{"compound": "Ac2AsCd2O2P", "space_group": "Imma", "method": "DFT-PBEsol", "average electron effective mass [m0]": 0.20}
{"compound": "Sc4C2Bi", "space_group": "R-3m", "system": "W substituting for Sc (site 2 of 2), 6.25% W", "method": "vdW-DF-C09", "density of states within about 0.4 eV of the Fermi energy [states/eV per atom]": 0.630}